DFT results

Ni on an interfacial Si site (coincidence interface, Si-terminated CoSi₂(111) / β-Si₃N₄(0001)), one solute atom per 0.49 nm², matched at 4:1 surface cells, rotated by 0°, Si3N4 strained by -1.2% and -1.2% | RPBE (remark: not checked against measurements; an idealized interface, with no sites tried inside the Si3N4; depends on the coverage, as the cell is narrow) | solute segregation energy to the energetically preferred site from a substitutional site in bulk CoSi₂ (negative if bound) -0.33 eV
Cl substituting for Co at the coincidence interface of Si-terminated CoSi2(111) with N-terminated WC-type TaN(0001), substituting for Co 1.1 Å from the interface plane, one solute atom per 0.86 nm², matched at 7:12 surface cells, rotated by 10.9°, TaN strained by -2.2% and -2.2% | r2SCAN (remark: not checked against measurements; an idealized interface, with no sites tried inside the TaN; a lower structure may exist; the clean interface may be only metastable) | ΔE_seg from a substitutional site in bulk CoSi₂ (negative = attractive) -1.29 eV
substitutional Ru on the Co sublattice at the Σ5 (310)/[001] STGB in fluorite CoSi₂, substituting for Co 1.1 Å from the boundary plane, one solute atom per 0.89 nm² | r2SCAN (remark: not checked against measurements) | ΔE_seg from a substitutional site in bulk CoSi₂ (negative = attractive) -0.87 eV
substitutional Cu on the Si site at the CoSi₂(111)/3C-SiC(111) coincidence interface (both sides Si-terminated), one solute atom per 1.10 nm², matched at 9:13 surface cells, rotated by 13.9°, SiC strained by 1.5% and 1.5% | PBEsol (remark: not checked against measurements; an idealized interface, with no sites tried inside the SiC) | solute segregation energy to the energetically preferred site from a substitutional site in bulk CoSi₂ (negative if bound) -0.38 eV
Ru substituting for Co at the coincidence interface of Si-terminated CoSi2(111) with Ru(0001), one solute atom per 0.86 nm², matched at 7:13 surface cells, rotated by 5.2°, Ru strained by 2% and 2% | r2SCAN (remark: not checked against measurements; an idealized interface, with no sites tried inside the Ru) | solute segregation energy to the energetically preferred site from a substitutional site in bulk CoSi₂ (negative if bound) -1.37 eV